DFT results

crystal	space group	system	method	remark	result
uncoated rutile-phase SnO<sub>2</sub>(110)	-	ordered monolayer of the thiol C11H24S (R-SH → RS* + H*, R = undecyl, H* on a surface anion), coverage 2.33 molecules nm⁻², 1 per surface cell	optB88-vdW on rev-vdW-DF2 geometries	not checked against measurements; sensitive to the slab's thickness	monolayer formation energy per molecule from the uncoated substrate and the vapor (negative values favorable) -3.19 eV
amorphous Ga-Zn oxide (Ga:Zn = 2:1)	-	Zn atom (bonded to 4 O; 3.30 Å from the defect) at an O vacancy with one H 3.4 Å away (charge +1; as H on metal; the missing O was bonded to 2 Ga and 1 Zn; the metals nearest to the vacant site are Ga at 1.7 Å, Ga at 2.0 Å, Zn at 2.1 Å, Ga at 3.3 Å and Zn at 3.4 Å)	HSE06 on r²SCAN geometries	such values missed their lab check; a learned potential made the glass	⁶⁷Zn C_Q 16.0 MHz
theta-Al<sub>2</sub>O<sub>3</sub>	-	F<sub>O</sub>-F<sub>O</sub> complex, charge -1, spin 1/2, on the O site with 3 Al at a mean 1.83 Å and the O site with 3 Al at a mean 1.79 Å, about C1 symmetry, nucleus: Al with 2 O at 1.83 to 1.87 Å, 1 F at 1.98 Å and 1 Al at 2.46 Å, with the most spin	r²SCAN on HSE06 geometries	the isotropic part lacks core polarization	isotropic component of the aluminum-27 hyperfine interaction 53.2 MHz; ²⁷Al anisotropic hyperfine constant b (A∥ = a + 2b) 32.4 MHz
otherwise clean InAs(110)	-	reaction H* + H* → H2(g) (recombinative desorption) at two bonded surface atoms (In-H and As-H), 1.57 nm² cell	transition-state theory on ωB97M-V//r²SCAN+rVV10	r2SCAN+rVV10 missed its lab check on barriers	log10[k(400 °C)/s⁻¹] 1.1; log10[k(550 °C)/s⁻¹] 3.3; log10[k(700 °C)/s⁻¹] 4.8
MoSi<sub>2</sub>	P6<sub>2</sub>22, hexagonal	C40 structure, uniaxial tension along [10-10], all other stress components relaxed	r2SCAN meta-GGA	treated as a metal, though r2SCAN gives it a small gap	transverse strain perpendicular to the loading direction and to [-12-10] at 13.9% tensile strain -3.3 %; transverse strain perpendicular to the loading direction and to [-12-10] at 15% tensile strain -3.7 %; transverse strain perpendicular to the loading direction and to [-12-10] at 16.2% tensile strain -4.0 %; transverse strain perpendicular to the loading direction and to [-12-10] at 17.5% tensile strain -4.5 %
clean Al(111) single-crystal surface	-	ordered monolayer of the sulfonic acid C8H18O3S (R-SO3H → RSO3* + ½ H2, R = octyl), coverage 3.63 molecules nm⁻², 1 per surface cell	rev-vdW-DF2	not checked against measurements	bare-substrate work function 4.27 eV
β-Si<sub>3</sub>N<sub>4</sub>(10-10) (clean surface)	-	etch step *NH + HCl(g) → Cl (on 1 Si) + *NH-H (HCl splitting its H-Cl bond; once the site has reacted with 1 HCl), 1.32 nm² surface cell	rev-vdW-DF2//r²SCAN+rVV10	not checked against measurements; other bonds change too	reaction energy from separated reactants to product -3.90 eV
interstitial oxygen impurity just beneath the (111) face of copper	-	O coverage 9.9 atoms/nm² (5 per cell), most weakly bound atom at its most stable subsurface site within 2.15 Å of the surface, the rest staying adsorbed	r²SCAN+rVV10 on rescaled rev-vdW-DF2 geometries	the same calculation in rev-vdW-DF2 missed its lab check on pure metals; the layer reconstructs the surface, and other reconstructions may be lower; a host atom moved far off its site; metastable, as a structure with a displaced host atom lies lower; reference state: metastable, as a structure with a displaced host atom lies over 1 eV lower	energy relative to the O adatom -0.84 eV